Calculated properties

Calculations on Sn$_2$CGe (#8) with GGA-PBE yield a DOS near E$_F$ (about ±0.2 eV) of 0.091 states/eV per atom. With GGA-PBE, we obtain for FeLiPO$_4$ (#62) (+1.6% biaxial strain in the (100) plane) (remark: not the ground state) a distance from Fe to its farthest first-shell neighbor of 2.292 angstrom and a perpendicular strain ε$_⊥$ along the (100) normal of -1.431 %. Calculations on SnGeSSe (#11) (-0.5% biaxial strain in the (001) plane) with rev-vdW-DF2 yield a theoretical minimum vertical band gap of 0.899 eV. With Stillinger-Weber (force field), we obtain for Zn$_2$CdS$_2$Se (#119) an average volume per atom of 22.6 Å^3/atom.